Simulation summary

a-SiO2 with a surface OH coverage of 4.1 per nm², reaction O-H* + Ru(PhEt)(Et-chd) → O-Ru(PhEt)(Et-chd·H)* (Ru(PhEt)(Et-chd) = (1-ethyl-1,4-cyclohexadiene)(ethylbenzene)ruthenium) at a full inhibitor layer of acetic acid (bound by AcOH + OH* → C2H3O2* + H2O; 3.4 per nm²), less one molecule per cell,, A = 1.45 nm² per cell; r2SCAN+rVV10 (remark: not checked against measurements; a spectator ligand has slipped on or left its metal; an unconfirmed saddle; one patch of a glass that a learned potential made; the slab has a lower form); apparent barrier (transition state vs. separated reactants): 0.91 eV; ΔE‡ shift of the TS level by the inhibitor (inhibited − uninhibited, best site on each): 1.71 eV